crystal & functional & remark & result \\
\hline
1L-PdS2/1L-PtSeTe & r2SCAN+rVV10 & - & binding energy 15.92 meV/Å²; spacing 3.406 Å; interface dipole 0.049 eV \\
C2/c Cu6Sn5(100) on R-3c AlF3(10-14) & r2SCAN+rVV10 & this method failed a lab check: work of separation & work of separation 0.30 J/m² \\
1L-MgAl2S4/1L-Sb2Te3 & r2SCAN+rVV10 & - & binding energy 12.80 meV/Å²; spacing 3.675 Å; interface dipole -0.083 eV \\
Pb-terminated PbTiO3 (100)/Li (110) interface & r2SCAN+rVV10 & this method failed its lab check & work of separation 0.99 J/m²; work of adhesion (at most twice the metal's surface energy) 0.99 J/m²; contact angle 37 degrees \\